Computed values

1. BeHgZn3S3Te2 (Cm): r²SCANh cell volume per atom 22.8 Å^3/atom
2. PdBaTe (F-43m): PET-OMat-S (machine-learned potential) cell volume per atom 31.1 Å^3/atom